DFT results

CuMoO4 (#8) was studied in DFT (r2SCAN), where its largest atom-resolved magnetic moment equals 0.58 Bohr magnetons, its Js equals 0.00 T and its FM stabilisation energy against the most favourable competing order equals -81 meV per magnetic atom.

Mn3Co3Ge2Si (#189) was studied in DFT (r2SCAN), where its net magnetic moment μ equals 1.55 μB/atom.

Within optB86b-vdW, 3R beta-In2Se3 is found to have a theoretical density of 6.10 g/cm^3 and an energy relative to competing phases of -15 meV/atom. In the lab, In2Se3 (phase not stated) shows a density of 5.67 g/cm³ (300 K).

Within DFT (r2SCAN), Re3CoO (P-3m1) is found to have a net magnetic moment μ of 0.00 μB/atom.